DFT results

crystal	symmetry	method	result
Ga4PtRuSc2	Amm2	DFT (r2SCAN)	mean Bader basin volume (Sc) 11.4 Å³; mean Bader basin volume (Ru) 21.7 Å³; mean Bader basin volume (Pt) 24.1 Å³; mean Bader basin volume (Ga) 16.4 Å³
CdCu2SiSeS3	Cm	DFT (r2SCAN)	mean Bader basin volume (Cu) 14.2 Å³; mean Bader basin volume (Cd) 19.6 Å³; mean Bader basin volume (Si) 6.8 Å³; mean Bader basin volume (Se) 28.6 Å³; mean Bader basin volume (S) 25.1 Å³
AuAgLa	Immm	DFT (r2SCAN)	mean Bader basin volume (La) 22.6 Å³; mean Bader basin volume (Ag) 23.3 Å³; mean Bader basin volume (Au) 27.5 Å³
In3ScLa4	I4/mmm	DFT (r2SCAN)	mean Bader basin volume (La) 27.7 Å³; mean Bader basin volume (Sc) 23.1 Å³; mean Bader basin volume (In) 36.6 Å³
C14H24Cl12MnN8Nb6	Fm-3m	r2SCAN+rVV10	mean Bader basin volume (Mn) 10.0 Å³; mean Bader basin volume (Nb) 13.6 Å³; mean Bader basin volume (C) 10.7 Å³; mean Bader basin volume (N) 18.7 Å³; mean Bader basin volume (H) 6.0 Å³; mean Bader basin volume (Cl) 27.3 Å³
SnPd5Hf	P4/mmm	DFT (r2SCAN)	mean Bader basin volume (Hf) 12.4 Å³; mean Bader basin volume (Pd) 18.0 Å³; mean Bader basin volume (Sn) 18.1 Å³
AuLa4Te2Se	P2/m	r2SCAN+rVV10	mean Bader basin volume (La) 24.0 Å³; mean Bader basin volume (Au) 38.3 Å³; mean Bader basin volume (Te) 41.8 Å³; mean Bader basin volume (Se) 33.9 Å³
AgMnIrCl6	P-31c	r2SCAN+U	mean Bader basin volume (Ag) 19.9 Å³; mean Bader basin volume (Mn) 11.4 Å³; mean Bader basin volume (Ir) 14.9 Å³; mean Bader basin volume (Cl) 26.2 Å³
TiLuO3Cl	C2/m	DFT (r2SCAN)	mean Bader basin volume (Lu) 12.4 Å³; mean Bader basin volume (Ti) 7.0 Å³; mean Bader basin volume (O) 13.6 Å³; mean Bader basin volume (Cl) 26.4 Å³
IrBa3C4	C2/m	DFT (r2SCAN)	mean Bader basin volume (Ba) 26.9 Å³; mean Bader basin volume (Ir) 27.4 Å³; mean Bader basin volume (C) 16.8 Å³
SnGa3In3	P63/m	DFT (r2SCAN)	mean Bader basin volume (In) 24.6 Å³; mean Bader basin volume (Ga) 20.6 Å³; mean Bader basin volume (Sn) 27.4 Å³
NbSc	P21/m	DFT (r2SCAN)	mean Bader basin volume (Sc) 13.1 Å³; mean Bader basin volume (Nb) 28.2 Å³